Calculated properties

When Pb₃SnTi₂O₉ in P-3m1, No. 164 is calculated with vdW-DF-cx, the mean atomic volume is 13 Å3/atom.